Relaxed structures from a DFT study of C on Si's site near the interface of SiO2 on the polar faces of 4H-SiC (model 3)

They can include metastable forms and reference structures, such as a clean host or a free molecule. Learned potentials proposed many of the starting structures, and made any amorphous part.

A periodic cell (C92H8O62Si118), relaxed in r2SCAN:
280
Lattice="11.0972 0 0 -0.4268 11.089 0 -0.2774 0.1456 26.3739" pbc="T T T"
C 4.117 4.495 0.593
C 3.268 7.485 0.577
C 0.034 0.052 0.744
C 8.028 0.788 0.666
C 5.026 1.525 0.692
C 1.954 2.183 0.745
C 10.124 3.011 0.722
C 7.13 3.764 0.669
C 1.149 5.22 0.736
C 5.504 9.645 0.669
C 9.292 5.967 0.785
C 6.307 6.708 0.752
C 0.328 8.173 0.784
C 8.505 8.981 0.814
C 2.412 10.41 0.837
Si 3.712 2.752 1.224
Si 9.767 1.262 1.267
Si 6.734 2.027 1.301
Si 0.721 3.497 1.326
Si 8.844 4.242 1.312
Si 5.844 4.98 1.293
Si 2.862 5.739 1.252
Si 8.024 7.203 1.335
Si 5.006 7.941 1.289
Si 4.186 10.884 1.275
Si -0.11 6.456 1.358
Si 2.025 8.656 1.365
Si 10.224 9.446 1.399
Si 7.169 10.184 1.362
Si 1.621 0.543 1.614
C 9.726 1.275 3.196
C 6.724 2.02 3.194
C 3.72 2.759 3.157
C 0.743 3.497 3.222
C 8.851 4.235 3.209
C 5.856 4.979 3.187
C 2.882 5.729 3.169
C -0.101 6.458 3.244
C 8.012 7.216 3.224
C 5.006 7.94 3.191
C 7.162 10.162 3.237
C 4.167 10.887 3.194
C 2.036 8.665 3.255
C 10.172 9.425 3.279
C 1.611 0.542 3.405
Si 6.298 0.297 3.845
Si 8.436 2.508 3.832
Si 5.435 3.255 3.811
Si 2.456 4 3.817
Si 7.574 5.474 3.83
Si 4.581 6.215 3.822
Si 6.72 8.431 3.843
Si 3.341 1.046 3.878
Si 0.307 1.791 3.9
Si 10.561 4.735 3.852
Si 1.607 6.943 3.862
Si 9.722 7.695 3.872
Si 3.74 9.168 3.855
Si 0.764 9.884 3.938
Si 8.875 10.652 3.869
C 6.299 0.294 5.742
C 8.435 2.511 5.736
C 5.442 3.255 5.715
C 2.461 3.998 5.724
C 10.57 4.738 5.749
C 7.579 5.474 5.73
C 4.588 6.216 5.724
C 6.72 8.428 5.742
C 3.327 1.042 5.767
C 0.318 1.784 5.782
C 1.609 6.949 5.758
C 9.717 7.694 5.765
C 3.738 9.172 5.755
C 0.758 9.897 5.814
C 8.866 10.647 5.766
Si 5.869 4.983 6.343
Si 1.609 0.548 6.4
Si 9.711 1.284 6.386
Si 6.722 2.022 6.352
Si 3.741 2.771 6.359
Si 0.756 3.511 6.375
Si 8.864 4.241 6.357
Si 2.887 5.72 6.364
Si -0.098 6.464 6.382
Si 8.007 7.199 6.367
Si 5.013 7.936 6.37
Si 2.039 8.667 6.407
Si 10.141 9.413 6.411
Si 7.154 10.149 6.375
Si 4.17 10.893 6.384
C 6.72 2.02 8.24
C 3.734 2.769 8.244
C 8.876 4.245 8.244
C 5.871 4.985 8.232
C 1.604 0.546 8.295
C 9.715 1.282 8.268
C 0.763 3.51 8.265
C 2.885 5.722 8.257
C -0.092 6.475 8.274
C 8.014 7.203 8.254
C 5.01 7.935 8.263
C 2.034 8.672 8.3
C 10.143 9.417 8.304
C 7.153 10.142 8.268
C 4.16 10.891 8.272
Si 7.162 3.752 8.845
Si 10.986 0.055 8.935
Si 8.006 0.785 8.877
Si 5.002 1.536 8.876
Si 2.038 2.275 8.901
Si 10.154 3.004 8.884
Si 4.161 4.488 8.866
Si 1.178 5.238 8.894
Si 9.299 5.978 8.886
Si 6.309 6.714 8.87
Si 3.307 7.436 8.916
Si 0.328 8.194 8.948
Si 8.441 8.916 8.927
Si 5.441 9.66 8.899
Si 2.456 10.397 8.926
C 7.175 3.756 10.714
C 6.317 6.72 10.749
C 10.978 0.063 10.845
C 7.998 0.78 10.755
C 4.987 1.54 10.772
C 2.042 2.277 10.805
C 10.168 2.996 10.779
C 4.158 4.49 10.755
C 1.176 5.241 10.792
C 9.318 5.983 10.774
C 3.297 7.427 10.834
C 8.448 8.91 10.841
C 5.43 9.657 10.791
C 2.449 10.396 10.827
C 0.333 8.206 10.87
Si 6.715 2.031 11.31
Si 8.898 4.249 11.341
Si 5.886 4.989 11.307
Si 1.598 0.549 11.447
Si 9.671 1.297 11.447
Si 3.74 2.792 11.42
Si 0.773 3.519 11.4
Si 2.875 5.687 11.414
Si 8.024 7.164 11.444
Si 5.018 7.919 11.405
Si 7.147 10.146 11.407
Si 4.154 10.901 11.425
Si -0.088 6.476 11.467
Si 2.045 8.681 11.512
Si 10.144 9.437 11.525
C 6.678 2.024 13.126
C 5.892 5.002 13.121
C 8.978 4.25 13.168
C 1.592 0.567 13.325
C 0.967 3.584 13.342
C 4.997 7.869 13.278
C 7.126 10.127 13.279
C 4.148 10.941 13.317
C 9.64 1.337 13.361
C 3.601 2.945 13.442
C 2.837 5.475 13.401
C -0.062 6.489 13.379
C 8.031 7.119 13.368
C 2.085 8.661 13.454
C 10.149 9.461 13.482
C 2.458 3.982 13.575
Si 6.299 0.351 13.805
Si 0.309 1.824 13.89
Si 8.286 2.668 13.883
Si 5.621 3.358 13.926
Si 10.61 4.769 13.946
Si 7.58 5.278 13.893
Si 4.622 6.09 13.868
Si 6.729 8.351 13.856
Si 3.275 1.103 13.959
Si 9.718 7.688 14.026
Si 3.836 9.171 13.994
Si 8.786 10.682 14.014
Si 1.639 6.902 14.056
Si 0.804 9.962 14.083
C 7.17 3.762 15.125
O 6.436 0.561 15.418
O 0.055 1.859 15.47
O 10.243 4.869 15.547
O 4.803 5.925 15.477
H 9.71 7.652 15.507
O 6.701 8.243 15.476
O 3.313 0.923 15.576
O 4.228 9.145 15.615
O 8.453 10.683 15.641
O 1.75 7.029 15.69
O 1.02 10.192 15.714
O 1.916 3.662 16.044
H 7.197 3.767 16.21
Si 5.551 8.734 16.512
Si 7.108 11.102 16.473
Si 2.324 0.169 16.631
Si 0.916 2.618 16.658
Si 4.717 6.018 17.086
Si 10.492 4.81 17.157
Si 1.851 6.62 17.267
O 6.308 9.939 17.292
O 1.481 1.29 17.435
O 7.912 1.203 17.472
O 5.232 7.507 17.506
O -0.286 3.29 17.581
O 0.618 5.712 17.649
O 3.217 5.851 17.584
O 5.565 4.843 17.777
O 2.758 10.542 17.79
O 9.298 5.545 17.999
O 1.791 7.819 18.363
Si 7.626 1.667 18.971
O 7.075 3.182 19.034
Si 5.751 4.096 19.198
Si 9.617 6.288 19.427
O 10.499 7.666 19.424
Si 2.605 10.53 19.402
O 4.495 3.163 19.614
O 6.546 0.683 19.694
Si 0.917 8.208 19.683
O 9.019 1.583 19.79
O 1.186 9.815 19.805
O 3.857 9.611 19.896
O 8.175 6.698 20.015
O 3.093 0.929 20.06
O 5.982 5.222 20.334
O 10.396 5.18 20.342
O 5.883 7.873 20.52
Si 3.868 2.179 20.749
Si 6.774 6.555 20.787
Si 4.783 8.941 21.037
O 1.372 7.608 21.137
Si 6.293 0.605 21.305
Si 9.07 1.684 21.393
O 5.046 1.557 21.677
O 2.937 3.053 21.736
O 9.427 3.184 21.831
Si 10.359 4.499 21.802
O 5.583 10.165 21.759
O 10.145 0.656 22.014
O 7.622 1.227 21.994
O 3.811 8.148 22.047
O 2.819 5.703 22.086
Si 2.473 7.278 22.276
O 0.707 4.155 22.414
O 7.107 6.376 22.37
Si 2.308 4.257 22.602
O 9.653 5.558 22.781
O 8.733 9.635 23.256
Si 8.261 5.993 23.424
Si 9.503 11.051 23.446
O 2.015 7.594 23.843
O -0.126 11 24.119
O 2.708 4.187 24.192
O 8.666 7.274 24.306
Si 8.055 8.736 24.418
O 9.038 0.828 24.472
O 7.776 4.909 24.496
O 6.448 8.613 24.523
O 5.281 4.132 24.602
O 7.143 2.428 24.661
O 3.956 9.115 24.682
O 5.962 11.101 24.662
O 4.079 6.407 24.753
Si 3.163 7.732 25.034
Si 3.915 4.822 25.093
Si 7.595 0.99 25.185
Si 6.76 3.877 25.188
Si 5.383 9.673 25.185
Si 0.821 0.387 25.56
O 1.36 1.963 25.699
O 8.539 9.433 25.789
O 1.747 10.546 25.787
H 4.757 1.652 25.967
H 9.88 3.179 25.997
H 0.817 5.359 26.01
H 6.049 6.854 26.03
H 9.048 6.128 26.07
H 0.049 8.331 26.06

A periodic cell (C92H8O62Si118, charge +2), relaxed in r2SCAN:
280
Lattice="11.0972 0 0 -0.4268 11.089 0 -0.2774 0.1456 26.3739" pbc="T T T"
C 4.127 4.506 0.595
C 3.273 7.497 0.576
C 0.033 0.058 0.733
C 8.029 0.794 0.658
C 5.029 1.535 0.682
C 1.962 2.18 0.724
C 10.129 3.017 0.715
C 7.136 3.771 0.666
C 1.157 5.225 0.728
C 6.31 6.716 0.746
C 5.507 9.653 0.662
C 9.296 5.973 0.779
C 0.331 8.18 0.773
C 8.505 8.988 0.801
C 2.416 10.428 0.817
Si 3.72 2.767 1.22
Si 9.76 1.271 1.262
Si 6.738 2.037 1.295
Si 0.716 3.509 1.325
Si 8.844 4.251 1.309
Si 5.851 4.99 1.292
Si 2.867 5.75 1.252
Si 8.024 7.211 1.328
Si 5.011 7.951 1.286
Si 4.193 10.896 1.268
Si -0.11 6.463 1.352
Si 2.022 8.662 1.359
Si 10.22 9.451 1.391
Si 7.169 10.193 1.355
Si 1.606 0.549 1.613
C 9.726 1.282 3.19
C 6.725 2.028 3.189
C 3.72 2.768 3.151
C 0.746 3.503 3.215
C 8.854 4.242 3.206
C 5.859 4.987 3.185
C 2.883 5.739 3.165
C -0.098 6.466 3.237
C 8.015 7.222 3.217
C 5.009 7.949 3.187
C 2.037 8.677 3.245
C 7.164 10.169 3.23
C 4.168 10.897 3.186
C 10.173 9.432 3.27
C 1.61 0.551 3.399
Si 6.299 0.306 3.837
Si 8.435 2.517 3.828
Si 5.436 3.264 3.806
Si 2.458 4.01 3.814
Si 10.56 4.745 3.848
Si 7.575 5.482 3.827
Si 4.583 6.223 3.817
Si 6.722 8.44 3.836
Si 3.743 9.178 3.846
Si 3.343 1.056 3.87
Si 0.303 1.801 3.896
Si 1.608 6.951 3.856
Si 9.721 7.702 3.866
Si 0.761 9.892 3.932
Si 8.874 10.66 3.863
C 6.299 0.302 5.735
C 8.434 2.519 5.734
C 5.44 3.263 5.711
C 2.459 4.007 5.721
C 10.57 4.746 5.746
C 7.579 5.481 5.729
C 4.587 6.223 5.719
C 6.724 8.435 5.734
C 3.738 9.182 5.746
C 3.325 1.052 5.76
C 0.315 1.795 5.778
C 1.609 6.959 5.751
C 9.718 7.701 5.761
C 0.755 9.908 5.805
C 8.867 10.656 5.76
Si 6.72 2.029 6.345
Si 5.867 4.99 6.338
Si 1.606 0.559 6.389
Si 9.709 1.292 6.382
Si 3.739 2.78 6.353
Si 0.755 3.521 6.372
Si 8.863 4.248 6.354
Si 2.886 5.728 6.357
Si -0.097 6.472 6.377
Si 8.008 7.206 6.36
Si 5.017 7.944 6.353
Si 2.038 8.678 6.391
Si 10.14 9.421 6.403
Si 7.155 10.157 6.363
Si 4.17 10.903 6.372
C 6.714 2.028 8.237
C 3.727 2.781 8.241
C 8.874 4.252 8.248
C 5.865 4.991 8.232
C 5.015 7.945 8.246
C 1.596 0.559 8.286
C 9.711 1.29 8.268
C 0.759 3.52 8.267
C 2.881 5.734 8.256
C -0.092 6.48 8.275
C 8.014 7.208 8.252
C 2.026 8.688 8.283
C 10.14 9.424 8.3
C 7.156 10.151 8.258
C 4.159 10.905 8.262
Si 7.157 3.759 8.839
Si 10.981 0.06 8.924
Si 7.999 0.793 8.868
Si 4.995 1.552 8.871
Si 2.034 2.285 8.893
Si 10.153 3.011 8.883
Si 4.155 4.497 8.867
Si 1.177 5.244 8.898
Si 9.299 5.985 8.883
Si 6.308 6.718 8.86
Si 3.309 7.458 8.881
Si 0.324 8.2 8.936
Si 8.438 8.922 8.916
Si 5.443 9.671 8.873
Si 2.452 10.413 8.9
C 7.165 3.763 10.713
C 6.313 6.721 10.747
C 10.966 0.063 10.844
C 7.983 0.789 10.753
C 4.968 1.565 10.773
C 2.03 2.277 10.801
C 10.169 3 10.787
C 4.143 4.503 10.767
C 1.178 5.245 10.813
C 9.319 5.987 10.78
C 3.305 7.483 10.783
C 8.444 8.912 10.839
C 5.437 9.673 10.762
C 2.444 10.422 10.799
C 0.33 8.209 10.868
Si 6.696 2.043 11.305
Si 8.889 4.25 11.325
Si 5.872 4.99 11.305
Si 1.586 0.554 11.425
Si 9.655 1.296 11.427
Si 0.784 3.511 11.416
Si 2.882 5.743 11.401
Si 8.019 7.165 11.438
Si 5.025 7.939 11.372
Si 7.145 10.149 11.392
Si 4.159 10.911 11.377
Si 3.701 2.809 11.453
Si -0.083 6.477 11.473
Si 2.042 8.715 11.468
Si 10.137 9.433 11.515
C 6.656 2.032 13.129
C 5.865 4.989 13.129
C 8.955 4.241 13.155
C 2.951 5.973 13.248
C 5.033 7.923 13.247
C 1.573 0.564 13.326
C 7.123 10.123 13.271
C 4.178 10.919 13.26
C 9.581 1.302 13.36
C 0.894 3.482 13.365
C -0.041 6.471 13.417
C 8.025 7.11 13.373
C 2.079 8.762 13.395
C 3.539 2.863 13.474
C 10.139 9.445 13.49
Si 6.308 0.349 13.797
Si 3.315 0.989 13.926
Si 0.202 1.728 13.868
Si 8.258 2.666 13.885
Si 10.566 4.739 13.94
Si 7.563 5.27 13.893
Si 4.669 6.166 13.861
Si 6.743 8.361 13.863
Si 5.621 3.349 13.981
Si 1.663 7.041 14.034
Si 9.709 7.668 14.04
Si 3.847 9.185 13.958
Si 8.759 10.646 14.018
C 2.225 3.369 14.06
Si 0.78 9.972 14.074
C 7.171 3.76 15.142
O 6.438 0.553 15.411
O 2.149 3.386 15.406
O 3.43 0.798 15.535
O 0.027 1.859 15.478
O 10.18 4.722 15.538
O 4.813 5.912 15.462
H 9.691 7.632 15.522
O 6.665 8.22 15.482
O 1.913 7.277 15.641
O 4.213 9.176 15.58
O 8.439 10.653 15.646
O 1.01 10.216 15.715
H 7.218 3.772 16.226
Si 1.038 2.583 16.491
Si 5.506 8.73 16.504
Si 7.093 11.08 16.481
Si 2.426 0.104 16.603
Si 10.548 4.904 17.103
Si 4.645 6.005 17.066
Si 1.877 6.797 17.196
O 1.731 1.408 17.31
O 0.48 6.08 17.29
O 6.272 9.923 17.288
O 3.095 5.771 17.432
O 7.919 1.172 17.482
O 0.265 3.549 17.497
O 5.095 7.514 17.486
O 5.468 4.846 17.798
O 2.748 10.488 17.82
O 9.363 5.383 18.082
O 1.884 7.818 18.439
Si 7.597 1.658 18.974
O 7.016 3.163 18.972
Si 5.709 4.083 19.209
O 10.543 7.593 19.418
Si 2.599 10.5 19.445
Si 9.655 6.218 19.484
O 4.457 3.152 19.637
O 6.537 0.661 19.699
Si 0.933 8.187 19.725
O 8.994 1.637 19.791
O 1.164 9.802 19.821
O 3.847 9.588 19.937
O 8.2 6.632 20.019
O 3.07 0.915 20.053
O 5.986 5.2 20.338
O 10.472 5.139 20.389
O 5.907 7.852 20.499
Si 3.846 2.153 20.773
Si 6.787 6.528 20.792
Si 4.801 8.902 21.053
O 1.382 7.605 21.173
Si 6.285 0.575 21.314
Si 9.049 1.696 21.402
O 5.025 1.511 21.68
O 2.919 3.015 21.768
O 5.599 10.131 21.767
O 9.396 3.191 21.866
Si 10.372 4.473 21.86
O 10.134 0.663 21.997
O 7.607 1.219 21.994
O 2.788 5.664 22.101
O 3.846 8.08 22.055
Si 2.486 7.245 22.301
O 7.119 6.368 22.372
O 0.696 4.093 22.495
Si 2.299 4.219 22.642
O 9.671 5.577 22.787
O 8.735 9.638 23.246
Si 8.274 5.997 23.432
Si 9.501 11.055 23.431
O 2.02 7.587 23.855
O -0.123 11.011 24.104
O 2.721 4.17 24.223
O 8.667 7.282 24.313
Si 8.054 8.743 24.41
O 9.043 0.831 24.465
O 7.8 4.908 24.501
O 6.448 8.619 24.517
O 5.296 4.147 24.599
O 7.148 2.433 24.655
O 3.953 9.124 24.679
O 5.963 11.109 24.653
O 4.088 6.412 24.754
Si 3.173 7.735 25.035
Si 3.931 4.827 25.098
Si 7.598 0.994 25.173
Si 6.773 3.883 25.183
Si 5.384 9.681 25.174
Si 0.808 0.394 25.548
O 1.376 1.967 25.701
O 8.537 9.445 25.782
O 1.759 10.584 25.784
H 4.76 1.664 25.957
H 9.881 3.188 25.99
H 0.825 5.363 26.002
H 6.052 6.861 26.024
H 0.049 8.335 26.048
H 9.051 6.134 26.064

A periodic cell (C92H8O62Si118, charge +3, net moment 1 μB), relaxed in r2SCAN:
280
Lattice="11.0972 0 0 -0.4268 11.089 0 -0.2774 0.1456 26.3739" pbc="T T T"
C 4.129 4.504 0.583
C 3.272 7.502 0.578
C 0.029 0.051 0.737
C 8.029 0.788 0.659
C 5.036 1.536 0.681
C 1.977 2.157 0.711
C 10.135 3.009 0.716
C 7.144 3.769 0.66
C 1.164 5.214 0.728
C 6.311 6.715 0.744
C 5.508 9.65 0.664
C 9.3 5.971 0.777
C 0.333 8.178 0.771
C 8.504 8.98 0.801
C 2.424 10.443 0.804
Si 3.734 2.771 1.224
Si 9.752 1.268 1.271
Si 6.745 2.038 1.297
Si 0.71 3.508 1.34
Si 8.847 4.251 1.312
Si 5.856 4.988 1.288
Si 2.872 5.747 1.256
Si 8.024 7.206 1.332
Si 5.013 7.949 1.291
Si 4.209 10.898 1.277
Si -0.109 6.457 1.356
Si 2.016 8.654 1.37
Si 10.212 9.44 1.399
Si 7.171 10.188 1.358
Si 1.585 0.539 1.631
C 9.73 1.282 3.193
C 6.73 2.029 3.189
C 3.724 2.768 3.151
C 0.754 3.499 3.219
C 8.859 4.242 3.206
C 5.862 4.987 3.182
C 2.889 5.739 3.167
C -0.093 6.467 3.238
C 8.017 7.222 3.219
C 5.011 7.95 3.189
C 2.041 8.684 3.247
C 7.166 10.17 3.232
C 4.171 10.899 3.189
C 10.176 9.433 3.273
C 1.614 0.55 3.408
Si 6.305 0.308 3.843
Si 8.438 2.518 3.832
Si 5.443 3.265 3.811
Si 2.467 4.011 3.82
Si 7.578 5.482 3.829
Si 4.59 6.225 3.821
Si 6.724 8.44 3.841
Si 3.35 1.058 3.878
Si 0.305 1.8 3.907
Si 10.564 4.746 3.852
Si 1.614 6.952 3.859
Si 9.722 7.703 3.869
Si 3.75 9.18 3.853
Si 0.762 9.891 3.945
Si 8.875 10.659 3.869
C 6.304 0.305 5.74
C 8.44 2.522 5.734
C 5.447 3.265 5.716
C 2.469 4.01 5.726
C 10.578 4.749 5.746
C 7.583 5.485 5.728
C 4.595 6.229 5.722
C 6.725 8.441 5.737
C 3.333 1.056 5.768
C 0.324 1.797 5.784
C 1.617 6.965 5.753
C 9.72 7.708 5.759
C 3.744 9.186 5.752
C 0.763 9.913 5.816
C 8.87 10.659 5.763
Si 5.872 4.995 6.342
Si 1.617 0.565 6.404
Si 9.715 1.296 6.382
Si 6.727 2.031 6.351
Si 3.749 2.783 6.365
Si 0.764 3.524 6.374
Si 8.867 4.253 6.35
Si 2.897 5.734 6.36
Si -0.093 6.481 6.37
Si 8.009 7.212 6.36
Si 5.021 7.95 6.365
Si 2.047 8.684 6.402
Si 10.144 9.428 6.408
Si 7.157 10.161 6.371
Si 4.177 10.905 6.384
C 6.728 2.029 8.243
C 8.877 4.261 8.24
C 5.87 4.997 8.236
C 8.014 7.218 8.248
C 1.615 0.569 8.307
C 9.725 1.297 8.265
C 3.744 2.782 8.259
C 0.77 3.527 8.269
C 2.891 5.74 8.257
C -0.092 6.497 8.261
C 5.018 7.951 8.262
C 2.04 8.694 8.297
C 10.147 9.437 8.303
C 7.16 10.157 8.267
C 4.169 10.905 8.277
Si 7.161 3.765 8.836
Si 10.997 0.074 8.93
Si 8.02 0.796 8.871
Si 5.014 1.545 8.885
Si 2.051 2.299 8.915
Si 10.156 3.022 8.867
Si 4.163 4.501 8.876
Si 1.178 5.264 8.869
Si 9.299 5.997 8.865
Si 6.31 6.725 8.866
Si 3.314 7.461 8.902
Si 0.333 8.215 8.932
Si 8.444 8.931 8.915
Si 5.45 9.673 8.898
Si 2.467 10.417 8.925
C 7.166 3.767 10.708
C 8.028 0.789 10.755
C 5.009 1.543 10.791
C 10.165 3.023 10.77
C 4.147 4.506 10.787
C 1.162 5.285 10.765
C 9.311 6.005 10.754
C 6.314 6.725 10.754
C 3.301 7.462 10.82
C 8.454 8.923 10.834
C 5.445 9.667 10.801
C 2.462 10.422 10.84
C -0.1 0.088 10.85
C 2.052 2.317 10.854
C 0.337 8.234 10.861
Si 6.746 2.033 11.302
Si 0.755 3.58 11.348
Si 8.881 4.275 11.301
Si 5.88 4.997 11.316
Si 1.617 0.577 11.448
Si 9.698 1.32 11.437
Si 2.853 5.738 11.37
Si -0.108 6.513 11.436
Si 8.018 7.179 11.428
Si 5.023 7.928 11.401
Si 7.164 10.158 11.401
Si 4.173 10.901 11.438
Si 3.782 2.79 11.474
Si 2.047 8.706 11.495
Si 10.144 9.458 11.498
C 6.776 1.992 13.117
C 8.921 4.282 13.126
C 5.861 4.977 13.144
C 0.836 3.722 13.311
C 2.748 5.609 13.341
C 4.998 7.849 13.283
C 7.158 10.131 13.285
C 1.636 0.613 13.35
C 9.712 1.376 13.392
C -0.11 6.539 13.367
C 8.017 7.13 13.358
C 4.198 10.868 13.357
C 3.958 2.689 13.523
C 2.077 8.706 13.462
C 10.147 9.489 13.458
C 2.165 4.286 13.661
Si 6.346 0.34 13.813
Si 0.37 1.897 13.837
Si 8.338 2.681 13.873
Si 5.753 3.298 13.936
Si 10.485 4.847 13.884
Si 7.548 5.298 13.89
Si 4.599 6.084 13.876
Si 6.729 8.355 13.852
Si 3.364 0.977 14.024
Si 1.567 6.995 14.04
Si 9.682 7.731 14.013
Si 3.859 9.133 14.01
Si 0.78 9.981 14.045
Si 8.81 10.705 14.002
O 2.929 3.457 14.36
C 7.233 3.755 15.134
O 6.466 0.58 15.43
O 0.243 2.08 15.469
O 10.233 4.762 15.522
O 4.779 5.925 15.485
H 9.69 7.685 15.496
O 6.718 8.264 15.474
O 4.228 9.125 15.643
O 8.514 10.749 15.647
O 3.158 0.934 15.67
O 1.662 6.969 15.688
O 0.913 10.145 15.707
H 7.224 3.751 16.22
Si 5.577 8.741 16.522
Si 7.139 11.113 16.479
Si 1.809 11.122 16.652
Si 0.17 2.039 17.007
Si 10.454 4.778 17.117
Si 4.756 6.034 17.096
Si 1.812 6.49 17.245
O 6.338 9.952 17.292
O 0.859 5.201 17.443
O 8.005 1.196 17.489
O 5.284 7.51 17.519
O 1.147 0.969 17.588
O 3.244 5.878 17.574
O 10.438 3.185 17.676
O 5.563 4.831 17.784
O 2.691 10.495 17.815
O 9.442 5.697 17.943
O 1.522 7.614 18.356
Si 7.635 1.659 18.987
O 7.062 3.167 19.018
Si 5.713 4.051 19.199
Si 2.585 10.465 19.445
Si 9.57 6.275 19.483
O 4.463 3.079 19.55
O 10.377 7.682 19.584
O 6.569 0.652 19.677
Si 0.833 8.134 19.746
O 9.037 1.606 19.8
O 1.173 9.726 19.803
O 3.854 9.56 19.882
O 8.074 6.535 19.969
O 3.043 0.881 20.056
O 10.378 5.111 20.293
O 5.88 5.142 20.375
O 5.843 7.801 20.529
Si 3.849 2.134 20.733
Si 6.701 6.466 20.811
Si 4.777 8.9 21.045
O 1.35 7.535 21.162
Si 6.297 0.569 21.291
Si 9.069 1.683 21.415
O 5.032 1.504 21.641
O 2.934 3.032 21.709
O 5.596 10.127 21.733
Si 10.366 4.489 21.797
O 9.431 3.177 21.863
O 10.144 0.642 22.01
O 7.613 1.216 21.981
O 2.852 5.684 22.097
O 3.778 8.154 22.06
Si 2.468 7.247 22.302
O 0.721 4.159 22.396
O 7.085 6.317 22.378
Si 2.326 4.237 22.596
O 9.661 5.599 22.714
O 8.723 9.622 23.248
Si 8.272 5.972 23.411
Si 9.493 11.032 23.44
O 2 7.579 23.859
O -0.129 10.985 24.118
O 2.735 4.157 24.184
O 8.648 7.258 24.297
Si 8.041 8.721 24.41
O 9.041 0.824 24.466
O 7.853 4.859 24.481
O 6.434 8.602 24.518
O 5.318 4.175 24.588
O 5.965 11.093 24.65
O 7.124 2.414 24.654
O 3.939 9.125 24.685
O 4.075 6.413 24.751
Si 3.162 7.732 25.033
Si 3.934 4.824 25.078
Si 7.593 0.984 25.174
Si 6.787 3.877 25.174
Si 5.377 9.672 25.175
Si 0.784 0.383 25.557
O 1.399 1.953 25.714
O 8.537 9.422 25.778
O 1.778 10.624 25.797
H 4.769 1.662 25.956
H 9.886 3.184 25.992
H 0.83 5.351 26.002
H 6.052 6.862 26.023
H 0.048 8.332 26.047
H 9.052 6.132 26.061
